DFT results

Formula & Case & Method & Zr effective coordination number & d$_{mean}$(Zr), bond length [Å] & O effective coordination number & d$_{mean}$(O), bond length [Å] \\
\hline
m-ZrO$_2$ (P21/c) & coherent with the (001) plane of the polar phase at +2% biaxial strain, in its own most stable orientation & r²SCAN+rVV10 & 6.7 & 2.140 & 3.4 & 2.142 \\